DFT results

m-HfO2(-111) surface with mixed hydroxylation, 2.3 bridging and 2.3 terminal OH per nm², reaction O-H* + GaEt3 → O-GaEt2* + C2H6 (first ligand exchange), surface cell area 1.31 nm² by rev-vdW-DF2//r²SCAN+rVV10 (remark: not checked against measurements; includes a rearrangement after desorption; other bonds change too) => desorption energy of the volatile product -0.64 eV
elementary step acac* + O* → CH3C(O)CHC(CH2)O* + OH* on the (10-11) surface of ruthenium, acac: acetylacetonate by RPBE//rev-vdW-DF2 => reaction barrier referenced to the separately adsorbed reactants 1.19 eV
free-standing (011) slab of polar orthorhombic (Pca21) ZrO2 with 8 cation layers, c as polar axis, peroxo groups on both surfaces from 3 additional O per 38 Å² on each by one-shot HSE06 on r²SCAN+rVV10 orbitals and geometries (remark: this method missed its lab check; the k-mesh can miss a band edge) => ionization energy from the bulk VBM at the positive polar surface 8.70 eV, bulk-referenced IP on the negative side of the polarization 9.52 eV
the gas-phase dissociation H2Se → SeH + H by B2GP-PLYP-D3(BJ)//ωB97X-D3(BJ) (remark: not checked against measurements) => bond dissociation energy (BDE) at 0 K 3.20 eV
decomposition of adsorbed CCHCHC(C)O to adsorbed CCHCHCO and adsorbed atomic carbon on the Ir(211) surface by harmonic transition-state theory on optB88-vdW//rev-vdW-DF2 (remark: the same calculation in rev-vdW-DF2 missed its lab check on barriers; the barrier may be far too high, as the path may not begin at the reactant's lowest pose) => log₁₀ of the forward rate constant k_f (s⁻¹) at 200 °C -0.6, log₁₀ of the forward rate constant k_f (s⁻¹) at 300 °C 2.0, log₁₀ of the forward rate constant k_f (s⁻¹) at 400 °C 3.8, log10 of the reverse rate constant in s⁻¹ at 300 °C, per site at unit coverages -1.1
amorphous 1:1:2 indium-gallium-zinc oxide, O atom (bonded to 1 Ga and 3 Zn at 1.87 to 2.07 Å), no defects, quench #3 by HSE06 on r²SCAN geometries (remark: such values missed their lab check; a learned potential made the glass) => C_Q(¹⁷O) -2.86 MHz
CaAl4 in I4/mmm, no. 139, interstitial aluminum (Al_i) by RPBE + transition-state theory with r²SCAN vibrations (remark: the same calculation in r2SCAN missed its lab check on diffusion in compounds) => log₁₀(D_d / cm² s⁻¹) of the defect itself at 300 °C, perpendicular to the c axis -5.4
capture of a free electron by vapor-phase HfCl3(NSi2H6) with dissociation to HfCl3⁻ + NSi2H6 by B2GP-PLYP-D3(BJ)//ωB97X-D3(BJ) (remark: not checked against measurements) => thermodynamic threshold energy at 0 K 3.91 eV